Crystal & Symmetry & Case & Theory & Result & measured \\
\hline
ordered In₀.₅Ga₀.₅Se & P4/mmm, #123 & under biaxial strain of +1.5% in the (001) plane & DFT-PBE & density of states within about 0.2 eV of the Fermi energy 0.403 states/eV per atom & - \\
AgInS2 & Aem2 & - & DFT-r2SCAN & density ρ 4.810 g/cm3; mean NN distance 2.460 Å; lattice parameter along the a axis 8.313 Å; lattice parameter b 8.279 Å; lattice constant c 11.51 Å & AgInS2 (chalcopyrite, I-42d): density = 5 g/cm³ (X-ray) \\
Cs2PbSnCl6 & P4/m & - & HSE06@PBE & calculated band-gap energy 1.95 eV & - \\
Li₂BiSbS₄ & Pmma, #51 & 1.5 GPa & DFT-r2SCAN & volume per atom 20.3 Å^3/atom & - \\